rutile O₂Sn (P4₂/mnm, no. 136), zinc substitutional on tin (Zn_Sn), charge +1, spin 3/2, about Cs symmetry, nucleus: Sn with 6 O at 2.01 to 2.15 Å, 2.15 Å from the atom with the most spin, mean of 2 alike by hybrid DFT (HSE06) (remark: a lower, rearranged state exists; the isotropic part lacks core polarization) → principal ¹¹⁹Sn hyperfine coupling constant of smallest magnitude 48.3 MHz, ¹¹⁹Sn HFC tensor principal value (second largest in magnitude) 49.5 MHz, largest-magnitude principal value of the ¹¹⁹Sn hyperfine tensor 54.4 MHz